Simulation summary

Compound; Space group; Functional; Remark; Magnetic moment [μB/atom]
orthorhombic Ca5Ge3La; Imm2, no. 44; r2SCAN meta-GGA; -; 0.03
Cs2Ti9Pb5Bi6; Fmmm; r²SCAN+rVV10; the magnetic order is undecided; 0.10
rhombohedral CFe3Zn; R-3m, no. 166; r2SCAN meta-GGA; -; 0.00
trigonal O6ScTeTl; P321, no. 150; r2SCAN meta-GGA; -; 0.00
TiV2N3; Immm; r2SCAN meta-GGA; -; 0.00
orthorhombic PV2; Pnma, no. 62; r2SCAN meta-GGA; -; 0.00
Mn2Fe3Ge3; Cmcm; r2SCAN meta-GGA; the magnetic order is undecided; 1.67
trigonal C5SnTa6; P-3m1, no. 164; r2SCAN meta-GGA; -; 0.00
orthorhombic Mn3N; Cmcm, no. 63; r2SCAN meta-GGA; -; 0.80
orthorhombic Al2BeC2; Ibca, no. 73; HSEsol; -; 0.00
monoclinic B2Cu2IrRh; Cc, no. 9; r2SCAN meta-GGA; -; 0.00
PaVSiO7; P213; r2SCAN meta-GGA; -; 0.00
PaPdIn5; P4/mmm; r2SCAN meta-GGA; -; 0.00
kappa-phase Mo4O3Zr9; -; r2SCAN meta-GGA; -; 0.00
Ba2TmCu3O6; P4/mmm; r2SCAN meta-GGA; 4f moments left out; 0.00
tetragonal Al2Fe2Ir; I4/mmm, no. 139; r2SCAN meta-GGA; -; 0.94
monoclinic As2GeO7; P21/c, no. 14; r2SCAN meta-GGA; -; 0.00
CdZnSeS; Pca21; r2SCAN meta-GGA; -; 0.00
tetragonal Hf15Mg16N32Ru; P-4m2, no. 115; r²SCANh; the magnetic order is undecided; 0.03
tetragonal Fe2Sb; P4/nmm, no. 129; r2SCAN meta-GGA; -; 0.00
Mg2IrGa; P63/mmc; r2SCAN meta-GGA; -; 0.00
orthorhombic Ga2S3; Iba2, no. 45; r2SCAN meta-GGA; -; 0.00
orthorhombic OPb; Pnma, no. 62; r2SCAN meta-GGA; -; 0.00
hexagonal Al2BaSb2; P63/mmc, no. 194; r²SCAN+rVV10; -; 0.00